Simulation summary

formula & space group & system & theory & result & experimental value \\
\hline
NdN & Fm-3m & - & r²SCAN & calculated density 7.65 g/cc; E_hull (compound itself excluded from the hull) -255 meV per atom & density = 7.7 g/cm³ (X-ray density) \\
rhombohedral Ta2CCl2 & R-3m & NSP calculation & r2SCAN+rVV10 & calculated density 8.74 g/cc; cohesion energy 6.54 eV/atom; DOS(EF) 0.31 per eV per atom & - \\